Computed values

We ran r2SCAN on Li4BiNb3O12(0001) (R3, no. 146) and found that its surface formation energy is 0.82 J/m^2.
We ran r2SCAN on the (010) surface of HfZrN2IBr (P2) and found that its surface formation energy is 0.02 J/m^2.
When Zr12ZnAl3(110) (Im-3m, no. 229) is calculated with r2SCAN, the surface formation energy is 1.94 J/m^2.
When Th5Ag2Sb(211) (I4/mcm, no. 140) is calculated with r2SCAN+rVV10, the surface formation energy is 1.35 J/m^2.
When Cu24Al7Sb(100) (Pm-3m, no. 221) is calculated with r2SCAN, the surface formation energy is 1.49 J/m^2.
We ran r2SCAN+rVV10 on the (021) surface plane of N3SO2F (fluorosulfuryl azide) (Cc, no. 9) and found that its surface formation energy is 0.14 J/m^2.
We ran r2SCAN on La2Si(101) (I4/mcm, no. 140) and found that its surface formation energy is 0.80 J/m^2.
We ran r2SCAN on the (10-4) surface of La4Si4O13 (P21) and found that its surface formation energy is 1.03 J/m^2.
When Hf9W4S(21-30) (P63/mmc, no. 194) is calculated with r2SCAN, the surface formation energy is 1.97 J/m^2.
We ran r2SCAN on ordered K0.5Li0.5C(001) (Pmmn, no. 59) and found that its surface formation energy is 0.23 J/m^2.
When SrSc2Hf2N5(001) (C2/m, no. 12) is calculated with r2SCAN, the surface formation energy is 1.19 J/m^2.
When Y3Ni8(211) (Im-3m, no. 229) is calculated with r2SCAN, the surface formation energy is 1.83 J/m^2.
When LiYTe2(10-17) (R-3m, no. 166) is calculated with r2SCAN, the surface formation energy is 0.32 J/m^2.
When the (011) surface of Tm3Pt2Ga9 (Immm) is calculated with r2SCAN, the surface formation energy is 1.20 J/m^2.
When the (100) surface plane of K2MoO4 (potassium molybdate) (C2/m, no. 12) is calculated with r2SCAN, the surface formation energy is 0.27 J/m^2.
When Ac2MgGeO6(02-21) (R-3, no. 148) is calculated with r2SCAN, the surface formation energy is 1.46 J/m^2.
We ran r2SCAN on SrSc3HfInCON(010) (Cmcm, no. 63) and found that its surface formation energy is 0.36 J/m^2.
We ran r2SCAN on Zr4NbHgCdTlB8(0001) (P3m1, no. 156) and found that its surface formation energy is 0.38 J/m^2.
We ran r2SCAN+U on manganese metasilicate clinopyroxene(110) and found that its surface formation energy is 0.84 J/m^2.
When AuSb16F47(010) (Cm, no. 8) is calculated with r2SCAN+rVV10, the surface formation energy is 0.45 J/m^2.
When LiPd2ScTe2(001) (P-4m2, no. 115) is calculated with r2SCAN+rVV10 (remark: may be polar), the surface formation energy is 1.03 J/m^2.
We ran r2SCAN+rVV10 on Al3SbAs2(312) (Imm2, no. 44) and found that its surface formation energy is 0.88 J/m^2.
We ran r2SCAN on the (101) surface of Mg8Cd7PbSn16P32 (P-4) and found that its surface formation energy is 0.72 J/m^2.
We ran r2SCAN on Ni4Al3Ge(321) (Im-3m, no. 229) (no spin) and found that its surface formation energy is 1.62 J/m^2.
We ran r2SCAN on the (001) surface of GdAl23ZrSi5O48 (Pm) and found that its surface formation energy is 1.35 J/m^2.
We ran r2SCAN on Pd5B2(100) (C2/c, no. 15) and found that its surface formation energy is 1.58 J/m^2.
We ran r2SCAN on WRu3(0001) (P63/mmc, no. 194) and found that its surface formation energy is 2.58 J/m^2.
When PrNiGa(201) (Pnma, no. 62) (no spin) is calculated with r2SCAN, the surface formation energy is 1.17 J/m^2.
We ran r2SCAN+rVV10 on Ba3PtO(110) (Pm-3m, no. 221) and found that its surface formation energy is 0.25 J/m^2.
We ran r2SCAN on Ti3NbO6(01-12) (R3, no. 146) and found that its surface formation energy is 1.29 J/m^2.
We ran r2SCAN on Heusler Ni2ZnGe(110) (no spin) and found that its surface formation energy is 1.15 J/m^2.
When Cs2PdI4(001) (P4/mmm, no. 123) is calculated with r2SCAN+rVV10, the surface formation energy is 0.23 J/m^2.